DFT results

Crystal & Symmetry & Functional & Result \\
\hline
Ag2Zn2Ga & C2/c & DFT-r2SCAN & states at the Fermi level per eV per atom of its element (Ag 4d) 0.045; states at the Fermi level per eV per atom of its element (Zn 3d) 0.006; states at the Fermi level per eV per atom of its element (Ga 4s) 0.079; states at the Fermi level per eV per atom of its element (Ga 4p) 0.39 \\
monoclinic Mo10 Ta1 & C2/m & DFT-r2SCAN & states at the Fermi level per eV per atom of its element (Ta 5d) 0.33; states at the Fermi level per eV per atom of its element (Mo 4d) 0.41 \\
cubic Al1 Ir1 V2 & F$\bar{4}$3m & DFT-r2SCAN & states at the Fermi level per eV per atom of its element (V 3d) 0.79; states at the Fermi level per eV per atom of its element (Ir 5d) 0.31; states at the Fermi level per eV per atom of its element (Al 3p) 0.090 \\
monoclinic Nb$_{2}$O$_{3}$ (niobium(III) oxide) & C2/c & DFT-r2SCAN & states at the Fermi level per eV per atom of its element (Nb 4d) 0.42; states at the Fermi level per eV per atom of its element (O 2p) 0.068 \\
tetragonal Pt2 Sn2 Sr1 & P4/nmm & DFT-r2SCAN & states at the Fermi level per eV per atom of its element (Sr 4d) 0.39; states at the Fermi level per eV per atom of its element (Pt 5d) 0.26; states at the Fermi level per eV per atom of its element (Sn 5s) 0.045; states at the Fermi level per eV per atom of its element (Sn 5p) 0.43 \\
orthorhombic Al5 Nb1 Ru6 & Cmmm & DFT-r2SCAN & states at the Fermi level per eV per atom of its element (Nb 4d) 0.27; states at the Fermi level per eV per atom of its element (Ru 4d) 1.09; states at the Fermi level per eV per atom of its element (Al 3p) 0.18 \\
tetragonal Co1 Mn3 & I4/mmm & DFT-r2SCAN & states at the Fermi level per eV per atom of its element (Mn 3d) 0.35; states at the Fermi level per eV per atom of its element (Co 3d) 0.19 \\
orthorhombic Pd5 Sn2 & Ibam & DFT-r2SCAN & states at the Fermi level per eV per atom of its element (Pd 4d) 0.28; states at the Fermi level per eV per atom of its element (Sn 5s) 0.095; states at the Fermi level per eV per atom of its element (Sn 5p) 0.46 \\
tetragonal Cu3 Sn1 & I4/mmm & DFT-r2SCAN & states at the Fermi level per eV per atom of its element (Cu 3d) 0.071; states at the Fermi level per eV per atom of its element (Sn 5s) 0.056; states at the Fermi level per eV per atom of its element (Sn 5p) 0.39 \\
arsenopyrite-type cobalt diantimonide & - & DFT-r2SCAN & states at the Fermi level per eV per atom of its element (Co 3d) 0.18; states at the Fermi level per eV per atom of its element (Sb 5s) 0.007; states at the Fermi level per eV per atom of its element (Sb 5p) 0.065 \\
RhPtAu2 & P4mm & DFT-r2SCAN & states at the Fermi level per eV per atom of its element (Rh 4d) 1.25; states at the Fermi level per eV per atom of its element (Pt 5d) 0.62; states at the Fermi level per eV per atom of its element (Au 5d) 0.12 \\
rhombohedral C4 Na1 O12 Zn3 & R32 & DFT-r2SCAN & states at the Fermi level per eV per atom of its element (Zn 3d) 0.13; states at the Fermi level per eV per atom of its element (C 2p) 0.002; states at the Fermi level per eV per atom of its element (O 2p) 0.40 \\
Sc4TiSb5 & I4/mmm & DFT-r2SCAN & states at the Fermi level per eV per atom of its element (Sc 3d) 0.28; states at the Fermi level per eV per atom of its element (Ti 3d) 2.02; states at the Fermi level per eV per atom of its element (Sb 5s) 0.003; states at the Fermi level per eV per atom of its element (Sb 5p) 0.12 \\
monoclinic Bi1 Rh1 Y4 & P2$_{1}$/m & DFT-r2SCAN & states at the Fermi level per eV per atom of its element (Y 4d) 0.84; states at the Fermi level per eV per atom of its element (Rh 4d) 0.20; states at the Fermi level per eV per atom of its element (Bi 6s) 0.018; states at the Fermi level per eV per atom of its element (Bi 6p) 0.15 \\
monoclinic Te3 Zr2 & C2/c & r2SCAN+rVV10 & states at the Fermi level per eV per atom of its element (Zr 4d) 1.07; states at the Fermi level per eV per atom of its element (Te 5s) 0.005; states at the Fermi level per eV per atom of its element (Te 5p) 0.16 \\
tetragonal Ga2 Ge1 Sr5 & I4/mcm & DFT-r2SCAN & states at the Fermi level per eV per atom of its element (Sr 4d) 0.40; states at the Fermi level per eV per atom of its element (Ga 4s) 0.009; states at the Fermi level per eV per atom of its element (Ga 4p) 0.52; states at the Fermi level per eV per atom of its element (Ge 4s) 0.006; states at the Fermi level per eV per atom of its element (Ge 4p) 0.43 \\
orthorhombic Ag1 Co2 Y6 & Immm & DFT-r2SCAN & states at the Fermi level per eV per atom of its element (Y 4d) 1.02; states at the Fermi level per eV per atom of its element (Co 3d) 0.61; states at the Fermi level per eV per atom of its element (Ag 4d) 0.081 \\
monoclinic Ca2 O6 Pt1 Sc1 & P2$_{1}$/c & DFT-r2SCAN & states at the Fermi level per eV per atom of its element (Ca 3d) 0.055; states at the Fermi level per eV per atom of its element (Pt 5d) 1.53; states at the Fermi level per eV per atom of its element (Sc 3d) 0.034; states at the Fermi level per eV per atom of its element (O 2p) 0.42 \\
trigonal As1 P1 & P3m1 & r2SCAN+rVV10 & states at the Fermi level per eV per atom of its element (As 4s) 0.011; states at the Fermi level per eV per atom of its element (As 4p) 0.052; states at the Fermi level per eV per atom of its element (P 3p) 0.060 \\
tetragonal In2 Ir3 V1 & P4/mmm & DFT-r2SCAN & states at the Fermi level per eV per atom of its element (V 3d) 1.16; states at the Fermi level per eV per atom of its element (Ir 5d) 0.46; states at the Fermi level per eV per atom of its element (In 5s) 0.028; states at the Fermi level per eV per atom of its element (In 5p) 0.14 \\
Ba3Pd4Au4 & I-43m & DFT-r2SCAN & states at the Fermi level per eV per atom of its element (Ba 5d) 0.12; states at the Fermi level per eV per atom of its element (Pd 4d) 0.073; states at the Fermi level per eV per atom of its element (Au 5d) 0.028 \\
orthorhombic Ga2 In3 Zn9 & Immm & DFT-r2SCAN & states at the Fermi level per eV per atom of its element (Zn 3d) 0.009; states at the Fermi level per eV per atom of its element (In 5s) 0.12; states at the Fermi level per eV per atom of its element (In 5p) 0.36; states at the Fermi level per eV per atom of its element (Ga 4s) 0.064; states at the Fermi level per eV per atom of its element (Ga 4p) 0.46 \\
WMnAs2 & Pmn21 & DFT-r2SCAN & states at the Fermi level per eV per atom of its element (W 5d) 0.55; states at the Fermi level per eV per atom of its element (Mn 3d) 0.26; states at the Fermi level per eV per atom of its element (As 4s) 0.015; states at the Fermi level per eV per atom of its element (As 4p) 0.10 \\
NiPtSb & P21/m & DFT-r2SCAN & states at the Fermi level per eV per atom of its element (Ni 3d) 0.37; states at the Fermi level per eV per atom of its element (Pt 5d) 0.21; states at the Fermi level per eV per atom of its element (Sb 5s) 0.064; states at the Fermi level per eV per atom of its element (Sb 5p) 0.24 \\